DFT results

[r2SCAN shifted to the HSE06 gap] Ba₂NpO₆V (Fm3̄m): efficiency of an ideal solar cell 0.5 μm thick by direct absorption = 19.7 %
[r2SCAN+U shifted to the HSE06 gap] AlO₄Ti₂ (I4̄): efficiency of an ideal solar cell 0.5 μm thick by direct absorption = 32.2 %